First-principles data

r²SCAN+U gives Bi2FeF11 (space group Ibam) a number of 6s electrons per bismuth atom in filled states of 1.4, a mean energy of the filled bismuth 6s states measured from the Fermi level of -8.06 eV, a number of 6p electrons per bismuth atom in filled states of 0.9, a mean energy of the filled bismuth 6p states measured from the Fermi level of -5.00 eV, a number of 3d electrons per iron atom in filled states of 5.5 and a mean energy of the filled iron 3d states measured from the Fermi level of -6.70 eV.
DFT-r2SCAN predicts that KIO2F2 (potassium difluoroiodate) (space group Pca2_1) has a number of 2p electrons per fluorine atom in filled states of 5.6 and an occupied F 2p band center relative to the valence band maximum of -3.07 eV.
DFT-r2SCAN predicts that LaPt2Au3 (space group Imm2) has a number of 5d electrons per gold atom in filled states of 9.6 and a mean energy of the filled gold 5d states measured from the Fermi level of -4.52 eV.
DFT-r2SCAN predicts that La3Ag2Al4 (space group C2/m) has a number of 5d electrons per lanthanum atom in filled states of 2.2, a mean energy of the filled lanthanum 5d states measured from the Fermi level of -2.20 eV, a number of 4f electrons per lanthanum atom in filled states of 0.1, a mean energy of the filled lanthanum 4f states measured from the Fermi level of -1.58 eV, a number of 4d electrons per silver atom in filled states of 9.7 and a mean energy of the filled silver 4d states measured from the Fermi level of -5.32 eV.
DFT-r2SCAN gives Ca3Ag4Si2 (space group C2/m) a number of 4d electrons per silver atom in filled states of 9.8, a mean energy of the filled silver 4d states measured from the Fermi level of -5.02 eV, a number of 3p electrons per silicon atom in filled states of 3.8 and a mean energy of the filled silicon 3p states measured from the Fermi level of -1.99 eV.
r²SCAN+rVV10 predicts that KAg2Cl3 (space group Cmcm) has a number of 3p electrons per potassium atom in filled states of 6.0, an occupied K 3p band center relative to the valence band maximum of -12.70 eV, a number of 4d electrons per silver atom in filled states of 9.9, an occupied Ag 4d band center relative to the valence band maximum of -1.97 eV, a number of 3p electrons per chlorine atom in filled states of 5.7 and an occupied Cl 3p band center relative to the valence band maximum of -2.83 eV.
r²SCAN+U+rVV10 predicts that Na5TiCl8 (space group Cmmm) has a number of 3d electrons per titanium atom in filled states of 2.4, a number of 3p electrons per chlorine atom in filled states of 5.6 and an occupied Cl 3p band center relative to the valence band maximum of -2.73 eV.
DFT-r2SCAN gives BaAg3F6 (space group Cmmm) a number of 4d electrons per silver atom in filled states of 9.7, an occupied Ag 4d band center relative to the valence band maximum of -1.92 eV, a number of 5p electrons per barium atom in filled states of 5.9, an occupied Ba 5p band center relative to the valence band maximum of -10.87 eV, a number of 2p electrons per fluorine atom in filled states of 5.7 and an occupied F 2p band center relative to the valence band maximum of -3.94 eV.
DFT-r2SCAN predicts that GdPt2Si2 (space group P4/nmm) has a number of 3p electrons per silicon atom in filled states of 2.8 and a mean energy of the filled silicon 3p states measured from the Fermi level of -4.31 eV.
DFT-r2SCAN gives Sr2LaPtO6 (space group P2_1/c) a number of 5d electrons per lanthanum atom in filled states of 1.3, a mean energy of the filled lanthanum 5d states measured from the Fermi level of -2.94 eV, a number of 4f electrons per lanthanum atom in filled states of 0.3, a mean energy of the filled lanthanum 4f states measured from the Fermi level of -1.91 eV, a number of 5d electrons per platinum atom in filled states of 7.3 and a mean energy of the filled platinum 5d states measured from the Fermi level of -4.31 eV.
DFT-r2SCAN gives SrNiHf2N4 (space group Cmcm) a number of 3d electrons per nickel atom in filled states of 8.4, a mean energy of the filled nickel 3d states measured from the Fermi level of -3.04 eV, a number of 5d electrons per hafnium atom in filled states of 2.1, a mean energy of the filled hafnium 5d states measured from the Fermi level of -4.06 eV, a number of 2p electrons per nitrogen atom in filled states of 4.3 and a mean energy of the filled nitrogen 2p states measured from the Fermi level of -3.78 eV.
DFT-r2SCAN gives Ta6CoAs2 (space group P-62m) a number of 5d electrons per tantalum atom in filled states of 4.1, a mean energy of the filled tantalum 5d states measured from the Fermi level of -2.90 eV, a number of 3d electrons per cobalt atom in filled states of 7.8, a mean energy of the filled cobalt 3d states measured from the Fermi level of -2.80 eV, a number of 4s electrons per arsenic atom in filled states of 1.4 and a mean energy of the filled arsenic 4s states measured from the Fermi level of -13.17 eV.
DFT-r2SCAN gives Ag4Zn3Ga (space group P4/mmm) a number of 4p electrons per gallium atom in filled states of 2.5 and a mean energy of the filled gallium 4p states measured from the Fermi level of -3.77 eV.
DFT-r2SCAN predicts that LaBiO3 (space group Pnma) has a number of 5d electrons per lanthanum atom in filled states of 1.1, an occupied La 5d band center relative to the valence band maximum of -3.04 eV, a number of 4f electrons per lanthanum atom in filled states of 0.2, an occupied La 4f band center relative to the valence band maximum of -1.98 eV, a number of 6s electrons per bismuth atom in filled states of 1.7 and an occupied Bi 6s band center relative to the valence band maximum of -8.38 eV.
DFT-r2SCAN predicts that Zr2Ti4Co3N3 (space group C2/c) has a number of 2p electrons per nitrogen atom in filled states of 4.1 and a mean energy of the filled nitrogen 2p states measured from the Fermi level of -5.28 eV.
DFT-r2SCAN predicts that Pb2EuAtF5 (space group P4/nmm) has a number of 6s electrons per lead atom in filled states of 1.9, a mean energy of the filled lead 6s states measured from the Fermi level of -9.15 eV, a number of 6p electrons per lead atom in filled states of 0.9, a mean energy of the filled lead 6p states measured from the Fermi level of -6.83 eV, a number of 5d electrons per europium atom in filled states of 0.6 and a mean energy of the filled europium 5d states measured from the Fermi level of -7.82 eV.
r²SCAN+rVV10 predicts that La6GeTe5 (space group C2/m) has a number of 5d electrons per lanthanum atom in filled states of 2.1, a number of 4f electrons per lanthanum atom in filled states of 0.2, a mean energy of the filled lanthanum 4f states measured from the Fermi level of -2.08 eV, a number of 4s electrons per germanium atom in filled states of 1.3, a mean energy of the filled germanium 4s states measured from the Fermi level of -7.92 eV and a number of 4p electrons per germanium atom in filled states of 3.0.
DFT-r2SCAN gives Remeika phase Nd3Co4Sn13 (space group Pm-3n) a number of 5d electrons per neodymium atom in filled states of 2.4, a mean energy of the filled neodymium 5d states measured from the Fermi level of -2.83 eV, a number of 3d electrons per cobalt atom in filled states of 8.1, a mean energy of the filled cobalt 3d states measured from the Fermi level of -1.64 eV, a number of 5s electrons per tin atom in filled states of 1.5 and a mean energy of the filled tin 5s states measured from the Fermi level of -7.28 eV.
DFT-r2SCAN predicts that Sc11Pt4Ga9 (space group Cmmm) has a number of 3d electrons per scandium atom in filled states of 1.9, a mean energy of the filled scandium 3d states measured from the Fermi level of -2.26 eV, a number of 5d electrons per platinum atom in filled states of 8.9, a mean energy of the filled platinum 5d states measured from the Fermi level of -4.12 eV, a number of 4s electrons per gallium atom in filled states of 1.2 and a mean energy of the filled gallium 4s states measured from the Fermi level of -6.60 eV.
DFT-r2SCAN gives Pd3S2 (space group C2/c) a number of 4d electrons per palladium atom in filled states of 9.1, a mean energy of the filled palladium 4d states measured from the Fermi level of -2.82 eV, a number of 3p electrons per sulfur atom in filled states of 4.4 and a mean energy of the filled sulfur 3p states measured from the Fermi level of -4.64 eV.
r²SCAN+U predicts that MnSbO4 (space group I41md) has a number of 3d electrons per manganese atom in filled states of 4.9, a mean energy of the filled manganese 3d states measured from the Fermi level of -4.08 eV, a number of 5s electrons per antimony atom in filled states of 0.7, a mean energy of the filled antimony 5s states measured from the Fermi level of -9.59 eV, a number of 5p electrons per antimony atom in filled states of 1.0 and a mean energy of the filled antimony 5p states measured from the Fermi level of -6.22 eV.
DFT-r2SCAN gives BaMgZn4Al2 (space group R-3m) a number of 5p electrons per barium atom in filled states of 6.0, a mean energy of the filled barium 5p states measured from the Fermi level of -13.79 eV, a number of 3d electrons per zinc atom in filled states of 10, a mean energy of the filled zinc 3d states measured from the Fermi level of -7.72 eV, a number of 3p electrons per aluminum atom in filled states of 3.5 and a mean energy of the filled aluminum 3p states measured from the Fermi level of -3.07 eV.
r²SCAN+rVV10 gives LiRhCl4 (space group P2/m) a number of 4d electrons per rhodium atom in filled states of 7.6, an occupied Rh 4d band center relative to the valence band maximum of -2.29 eV, a number of 3p electrons per chlorine atom in filled states of 5.4 and an occupied Cl 3p band center relative to the valence band maximum of -2.89 eV.
r²SCAN+rVV10 predicts that C11H12N2O9 (space group P-1) has a number of 2p electrons per nitrogen atom in filled states of 1.8 and an occupied N 2p band center relative to the valence band maximum of -7.99 eV.
DFT-r2SCAN predicts that CsBaPO4 (space group Pnma) has a number of 2p electrons per oxygen atom in filled states of 5.2 and an occupied O 2p band center relative to the valence band maximum of -1.97 eV.
DFT-r2SCAN predicts that K2Hf(IO3)6 (space group R-3) has a number of 2p electrons per oxygen atom in filled states of 4.9 and an occupied O 2p band center relative to the valence band maximum of -2.22 eV.
DFT-r2SCAN predicts that Cr4CP2 (space group P-62m) has a number of 3d electrons per chromium atom in filled states of 5.1, a mean energy of the filled chromium 3d states measured from the Fermi level of -2.52 eV, a number of 2p electrons per carbon atom in filled states of 3.3, a mean energy of the filled carbon 2p states measured from the Fermi level of -4.59 eV, a number of 3p electrons per phosphorus atom in filled states of 3.7 and a mean energy of the filled phosphorus 3p states measured from the Fermi level of -4.54 eV.
DFT-r2SCAN predicts that YCu2Zn10 (space group Fmmm) has a number of 4d electrons per yttrium atom in filled states of 3.0, a mean energy of the filled yttrium 4d states measured from the Fermi level of -2.10 eV, a number of 3d electrons per copper atom in filled states of 9.8, a mean energy of the filled copper 3d states measured from the Fermi level of -3.36 eV, a number of 3d electrons per zinc atom in filled states of 10 and a mean energy of the filled zinc 3d states measured from the Fermi level of -7.63 eV.
DFT-r2SCAN gives Ru2FeSn (space group Fm-3m) a number of 5p electrons per tin atom in filled states of 2.7 and a mean energy of the filled tin 5p states measured from the Fermi level of -4.08 eV.
r²SCAN+U predicts that AcCr(PO4)2 (space group P-3) has a number of 3p electrons per phosphorus atom in filled states of 1.0, an occupied P 3p band center relative to the valence band maximum of -5.66 eV, a number of 2p electrons per oxygen atom in filled states of 4.9 and an occupied O 2p band center relative to the valence band maximum of -3.35 eV.
DFT-r2SCAN predicts that Ba2AgTl3 (space group Cm) has a number of 5p electrons per barium atom in filled states of 5.9, a mean energy of the filled barium 5p states measured from the Fermi level of -14.27 eV, a number of 4d electrons per silver atom in filled states of 9.9, a mean energy of the filled silver 4d states measured from the Fermi level of -4.63 eV, a number of 6s electrons per thallium atom in filled states of 1.5 and a mean energy of the filled thallium 6s states measured from the Fermi level of -6.47 eV.
r²SCAN+rVV10 gives Rb2GaBS4 (space group Fddd) a number of 4p electrons per rubidium atom in filled states of 6.0, an occupied Rb 4p band center relative to the valence band maximum of -10.32 eV, a number of 4s electrons per gallium atom in filled states of 0.9, an occupied Ga 4s band center relative to the valence band maximum of -7.27 eV, a number of 4p electrons per gallium atom in filled states of 1.7 and a number of 2p electrons per boron atom in filled states of 2.3.